Calculated properties

Compound, Case, Functional, Shortest central atom–ligand distance d(Se–O) [Å], Center-to-ligand d_max(Se–O) [Å], Smallest O–Se–O bond angle [degrees], Maximum bond angle θ(O-Se-O) [degrees]
gaseous SeO2(OH)⁺, "singlet, cation of: hydroxodioxoselenium", ωB97X-D3(BJ), 1.561, 1.678, 111, 134